Calculated properties

We ran r2SCAN+rVV10 on a Y atom (in C10H10O3Y; bonded to 8 C, and to 2 O of the surface) of the adsorbed product of the step O-Y(C5H5)2* + O3 → O-Y(C5H5)(C5H5O3)* (earlier: YCp3 binds at O-H and loses Cp as CpH) on silanol-terminated SiO2 (α-cristobalite, (101) face) with 4.9 single ≡Si–OH sites per nm² (θ = 0.61 nm⁻²) (remark: the product may have lower forms) and found that its minimum bond distance r_min(Y–C) is 2.58 Å, its longest Y–C bond is 2.67 Å, its shortest Y–O_surf bond distance is 2.15 Å, its longest adsorbate–surface Y–O bond is 2.45 Å and its height along the surface normal, measured from the adsorbate-free slab's topmost heavy atom is 1.4 Å.